Relaxed structures from a DFT study of the aqueous cleavage of the Si-H bond of SiH3-H by water (helped by NH3); 3 further explicit waters

They can include metastable forms and fragments. Learned potentials proposed many of the starting structures.

The reactants' complex (15 H, 1 N, 4 O and 1 Si atoms, singlet), relaxed in B3LYP-D4 in a continuum of water:
21
pbc="F F F"
Si -1.494 -1.781 -0.114
H -1.566 -2.046 1.344
O 2.147 -0.457 1.117
N 0.241 0.339 -2.909
O 1.211 1.444 -0.564
O 0.16 0.116 2.919
O -0.908 2.007 1.217
H -2.336 -2.77 -0.834
H -0.091 -1.903 -0.573
H -1.995 -0.414 -0.394
H 3.023 -0.18 1.424
H 1.873 0.232 0.45
H -0.781 0.356 -2.942
H 0.568 0.815 -3.753
H 0.518 -0.642 -3
H 0.844 1.048 -1.411
H 0.428 1.699 -0.028
H 0.902 -0.168 2.326
H -0.393 -0.673 3.026
H -0.619 1.316 1.864
H -1.729 1.661 0.835

The products' complex (15 H, 1 N, 4 O and 1 Si atoms, singlet), relaxed in B3LYP-D4 in a continuum of water:
21
pbc="F F F"
Si -1.848 -1.658 -0.238
H 0.819 -1.351 1.843
O -0.825 -0.445 -0.531
N -0.132 1.452 1.18
O -1.165 1.319 -2.491
O 1.73 -0.784 -1.078
O 2.64 1.25 0.5
H -2.99 -1.69 -1.205
H -1.188 -2.997 -0.322
H -2.456 -1.574 1.126
H 0.897 1.538 1.034
H -0.322 1.21 2.157
H -0.589 2.344 0.964
H 0.933 -1.662 2.528
H -0.49 0.675 0.521
H -1.08 0.643 -1.758
H -2.071 1.653 -2.415
H 0.745 -0.719 -0.877
H 2.001 -1.653 -0.748
H 2.993 1.945 -0.076
H 2.398 0.505 -0.11

An intermediate (15 H, 1 N, 4 O and 1 Si atoms, singlet), relaxed in B3LYP-D4 in a continuum of water:
21
pbc="F F F"
Si 0.688 -2.053 0.982
H 0.567 -3.561 0.575
O 0.447 0.766 -2.654
N -1.6 1.041 1.108
O 0.787 -0.145 1.421
O 1.938 1.302 -0.456
O -2.1 0.918 -1.678
H -0.011 -2.259 2.291
H 2.185 -2.08 0.966
H -0.069 -1.578 -0.218
H 0.659 -0.135 -2.943
H -1.192 0.824 -2.068
H -0.647 0.579 1.288
H -1.575 2.022 1.402
H -2.328 0.558 1.644
H 1.189 0.011 2.29
H 1.554 0.74 0.288
H 2.864 1.029 -0.534
H 1.034 0.93 -1.869
H -2.563 0.102 -1.921
H -1.829 0.989 0.087

An intermediate (15 H, 1 N, 4 O and 1 Si atoms, singlet), relaxed in B3LYP-D4 in a continuum of water:
21
pbc="F F F"
Si -0.182 -1.836 1.988
H -1.777 0.792 0.45
O -1.496 1.29 -1.998
N 0.514 -0.704 -1.753
O -0.937 -1.391 0.592
O 2.377 0.884 -0.338
O 0.348 1.901 1.18
H 1.261 -1.474 1.968
H -0.811 -1.18 3.165
H -0.291 -3.309 2.131
H -1.671 1.117 -1.023
H -2.329 1.069 -2.442
H 0.82 -1.333 -2.5
H 1.322 -0.188 -1.337
H 0.045 -1.226 -0.986
H -0.178 -0.008 -2.105
H -1.331 -0.409 0.538
H 1.675 1.279 0.242
H 2.94 0.372 0.262
H 0.224 2.857 1.082
H -0.522 1.495 0.883
